First-principles data

Nb₄AuSiC₂ (P6̄m2) / r2SCAN / closest Nb–C contact distance 2.18 Å / closest Nb–Si contact distance 2.65 Å / closest Nb–Au contact distance 2.90 Å
La₂Pt₄Ga₃Al (P4̄m2) / r2SCAN / closest Pt–Ga contact distance 2.52 Å / closest Pt–Al contact distance 2.56 Å / closest La–Pt contact distance 3.29 Å
CaYRh2Ga (Imm2) / r2SCAN / closest Rh–Ga contact distance 2.51 Å / closest Ca–Rh contact distance 2.93 Å / closest Y–Rh contact distance 2.96 Å
RbLiCrO₄ (P6₃) / r2SCAN / closest Cr–O contact distance 1.64 Å / closest Li–O contact distance 1.93 Å / closest Rb–O contact distance 2.95 Å
Ca₃Ni₃PdO₈ (R3̄m) / r2SCAN+U / closest Pd–O contact distance 2.03 Å / closest Ni–O contact distance 2.13 Å / closest Ca–O contact distance 2.30 Å
SrRhPdSb₂ (P4/nmm) / r2SCAN / closest Rh–Sb contact distance 2.62 Å / closest Pd–Sb contact distance 2.71 Å / closest Sr–Pd contact distance 3.47 Å
Li₂Ba₂PtO₆ (R3̄m) / r2SCAN / closest Li–O contact distance 1.78 Å / closest Pt–O contact distance 1.95 Å / closest Ba–O contact distance 2.85 Å
Na₂Mn₂VSe₆ (C2/m) / r2SCAN / closest Mn–Se contact distance 2.53 Å / closest V–Se contact distance 2.56 Å / closest Na–Se contact distance 2.95 Å
SrCu₂Sb₂ (P4/nmm) / r2SCAN / closest Cu–Sb contact distance 2.57 Å / closest Sr–Sb contact distance 3.42 Å
CePd₂Al (Pnma) / r2SCAN / closest Pd–Al contact distance 2.56 Å / closest Ce–Pd contact distance 3.04 Å
Tl4PuS4 (C2/m) / r2SCAN+rVV10 / closest Pu–S contact distance 2.67 Å / closest Tl–S contact distance 2.87 Å
Cs3PbIn3Br8 (R-3m) / r2SCAN+rVV10 / closest Pb–Br contact distance 3.05 Å / closest In–Br contact distance 3.30 Å / closest Cs–Br contact distance 3.56 Å
Cu3TiTe2Se2 (Cmm2) / r2SCAN / closest Ti–Se contact distance 2.41 Å / closest Cu–Se contact distance 2.43 Å / closest Cu–Te contact distance 2.58 Å
SrCaZn2Bi4 (I4mm) / r2SCAN+rVV10 / closest Zn–Bi contact distance 2.85 Å / nearest-neighbour Bi–Bi distance 3.18 Å / closest Ca–Bi contact distance 3.36 Å / closest Sr–Bi contact distance 3.42 Å
CaMg₃Ni₂ (P6/mmm) / r2SCAN / closest Mg–Ni contact distance 2.62 Å / closest Ca–Ni contact distance 2.93 Å
Rb3PaGe2O8 (P-3m1) / r2SCAN / closest Ge–O contact distance 1.69 Å / closest Pa–O contact distance 2.17 Å / closest Rb–O contact distance 2.62 Å
Y₅Ru₂In₂ (Cmce) / r2SCAN / nearest-neighbour Ru–Ru distance 2.46 Å / closest Y–Ru contact distance 2.90 Å / closest Y–In contact distance 3.20 Å
SrPaBr₆ (C2/c) / r2SCAN+rVV10 / closest Pa–Br contact distance 2.80 Å / closest Sr–Br contact distance 3.03 Å
Sc₄MgCuGa₂ (R3̄m) / r2SCAN / closest Sc–Cu contact distance 2.70 Å / closest Sc–Ga contact distance 2.81 Å / closest Sc–Mg contact distance 2.99 Å
Nb₂Co₂Ga (P4/mbm) / r2SCAN / closest Nb–Co contact distance 2.47 Å / closest Co–Ga contact distance 2.68 Å
UNi4P2 (P42/mnm) / r2SCAN / closest Ni–P contact distance 2.30 Å / closest U–P contact distance 2.79 Å
HfTi₃Ga₄ (Pmma) / r2SCAN / nearest-neighbour Ga–Ga distance 2.76 Å / closest Ti–Ga contact distance 2.76 Å / closest Hf–Ti contact distance 2.86 Å
VCoGa₂ (P4/mmm) / r2SCAN / closest Co–Ga contact distance 2.46 Å / closest V–Ga contact distance 2.68 Å
PbTh(AsO₄)₂ (C2/m) / r2SCAN / closest As–O contact distance 1.65 Å / closest Th–O contact distance 2.27 Å / closest Pb–O contact distance 2.52 Å
C₆H₁₆Cl₂N₂O₃ (P2₁) / r2SCAN+rVV10 / closest H–O contact distance 0.98 Å / closest H–N contact distance 1.03 Å / closest C–H contact distance 1.09 Å / closest C–O contact distance 1.22 Å / closest H–Cl contact distance 1.99 Å
RaLaCoIrO₆ (P1) / r2SCAN+U / closest Ir–O contact distance 1.96 Å / closest Co–O contact distance 2.08 Å / closest La–O contact distance 2.44 Å / closest Ra–O contact distance 2.68 Å
hexagonal CsNiF₃ / r2SCAN+U / closest Ni–F contact distance 2.02 Å / closest Cs–F contact distance 3.13 Å
Ta₃MoCo₂ (Fmm2) / r2SCAN / nearest-neighbour Co–Co distance 2.45 Å / closest Ta–Co contact distance 2.56 Å / closest Mo–Co contact distance 2.60 Å
LaNi₁₂ (I4/mmm) / r2SCAN / nearest-neighbour Ni–Ni distance 2.33 Å / closest La–Ni contact distance 2.95 Å
Y₄Ni₃Pt (Pmm2) / r2SCAN / nearest-neighbour Ni–Ni distance 2.50 Å / closest Ni–Pt contact distance 2.65 Å / closest Y–Ni contact distance 2.83 Å / closest Y–Pt contact distance 2.92 Å
C36H26N8 (P-1) / r2SCAN+rVV10 / closest C–H contact distance 1.08 Å / closest C–N contact distance 1.32 Å / nearest-neighbour C–C distance 1.38 Å
Ba₃Ca₃Mn₂N₈ (P2₁2₁2₁) / r2SCAN / closest Mn–N contact distance 1.70 Å / closest Ca–N contact distance 2.35 Å / closest Ba–N contact distance 2.55 Å